Calculated properties

YBS3 (space group C2/m), biaxial ε∥ = +1.5%, (001) plane; PBEsol; lowest Γ-point phonon frequency excluding acoustic modes (imaginary reported as negative) 107.5 cm^-1
CsPtH2 (space group Cmcm), at the lattice parameters of FrPtH2; r2SCAN+D3(BJ) (remark: doubtful: the k-mesh, or the interpolation on it, may be too coarse); DOS near EF (about ±0.2 eV) 0.104 states/eV per atom
V2Al3 (space group C2/m), under uniaxial strain of +2% in the [001] direction, other dimensions fixed; HSE06; computed bandgap energy 0.00 eV
KTlIn2Cl4 (space group P2/m); PBEsol; bulk modulus K 22 GPa
AgCuZnSiSe4 (space group I-4); LDA; directional harmonic mean hole mass ⟨1/mh*⟩⁻¹ 0.806 m_e
CaZnGe (space group P6_3/mmc); PBEsol; atomic volume 21.0 A^3/atom
InGa2P3 (space group C222); HSE06; computed lowest direct band-gap energy E_dir 2.006 eV
MgZn2SeTe2 (space group Imm2), shear strain of +6.75% between the [100] and [010] directions; MN15; computed bandgap energy 3.41 eV
LaYMo2N6 (space group Amm2), biaxial ε∥ = -1.5%, (010) plane; r2SCAN; lowest Γ-point phonon frequency excluding acoustic modes (imaginary reported as negative) 88.33 cm^-1
RbHS (space group Cmcm), +1% biaxial strain in the (001) plane; r2SCAN; computed lowest direct band-gap energy E_dir 3.580 eV
B5P2AsBiSb (space group P1); r2SCAN; total (electronic + ionic) dielectric constant 11.5
MgCdZn2O4 (space group Pmm2); r2SCAN+rVV10; me* 0.21 m_e
Ba2Ru (space group P6_3mc); r2SCAN; DOS near EF (about ±0.2 eV) 0.754 states/eV per atom
In3GaAlSb5 (space group Cm); HSE06; computed bandgap energy 0.66 eV
LuTaAs2 (space group P6_3/mmc); r2SCAN+rVV10; DOS near EF (about ±0.2 eV) 0.051 states/eV per atom
In2Ga2AsP2Sb (space group P2); MACE-MPA-0 (machine-learned potential); lowest Γ-point phonon frequency excluding acoustic modes (imaginary reported as negative) 54.93 cm^-1